| crystal | case | theory | remark | result |
|---|---|---|---|---|
| Al/F co-substituted polar orthorhombic HfO2, Al at 12.5% of the cation sublattice and F at 6.25% of the anion sublattice | cell relaxed to zero stress, single Hf28Al4O60F4 SQS, all units switched together through Pbcm, oxygen penetrating the cation planes | HSE06 on r²SCAN+rVV10 geometries | not checked against measurements; a more distorted form of the stress-free polar phase is lower | ferroelectric switching barrier 185.2 meV per formula unit |
| ferroelectric Pca21-phase HfO2 with uncompensated V_O (1.56% of O sites) | (111) film at 0% biaxial strain, Hf32O63 cell, uniform polarization reversal through the tetragonal structure | DFT (LDA) | not checked against measurements | ferroelectric switching barrier 78.1 meV per formula unit; end-point energy difference of the switching path (final minus initial) at fixed dopant arrangement 0.1 meV per formula unit; Ps along c (ΔP/2) 57.6 μC/cm2 |
| wurtzite AlN with Y on 16.7% of the cation sites | stress-free, one quasi-random Al40Y8N48 cell, lowest unconstrained path found for polarization reversal in 48 formula units | r²SCAN+rVV10 | not checked against measurements | ferroelectric switching barrier 62.7 meV per formula unit |
| wurtzite-type AlN with boron substituted on 4.17% of the cation sites | (0001)-oriented film at -2% epitaxial strain, biaxial, one Al46B2N48 special quasirandom structure, uniform switching through the hexagonal layered (h-BN-type) phase | DFT (LDA) | not checked against measurements | ferroelectric switching barrier 560.1 meV per formula unit; end-point energy difference of the switching path (final minus initial) at fixed dopant arrangement 0.0 meV per formula unit |
| polar orthorhombic (Pca21) ZrO2 with uncompensated vacancies on 4.69% of the O sites | stress-free, Zr32O61 cell, uniform polarization reversal through the tetragonal structure | DFT (LDA) | not checked against measurements | ferroelectric switching barrier 42.9 meV per formula unit; end-point energy difference of the switching path (final minus initial) at fixed dopant arrangement 0.0 meV per formula unit; Ps along c (ΔP/2) 60.2 μC/cm2 |
| vacancy-compensated Mg-doped Pca2₁ ZrO2, Mg on 3.12% of cation sites and vacancies on 1.56% of O sites | no applied stress, one quasirandom Zr31MgO63 supercell, lowest-energy route found for polarity inversion of 32 f.u., path unconstrained | DFT (LDA) | not checked against measurements | ferroelectric switching barrier 22.6 meV per formula unit |
| vacancy-compensated Sr-doped Pca2₁ HfO2, Sr on 3.12% of cation sites and vacancies on 1.56% of O sites | (111) layer under equibiaxial strain of +2%, one Hf31SrO63 special quasi-random cell, domain-wall-free polarization reversal through the tetragonal phase | DFT-r2SCAN | not checked against measurements; the tetragonal structure is no minimum here, so the path may pass by others | ferroelectric switching barrier 49.5 meV per formula unit; end-point energy difference of the switching path (final minus initial) at fixed dopant arrangement 18.0 meV per formula unit; Ps along c (ΔP/2) 41.8 μC/cm2 |
| wurtzite AlN alloyed with Be and Si at 12.5% and 12.5% of the cation sites, respectively | no applied stress, one quasirandom Al36Be6Si6N48 supercell, lowest-energy route found for polarity inversion of 48 f.u., path unconstrained | DFT (LDA) | not checked against measurements | ferroelectric switching barrier 79.4 meV per formula unit |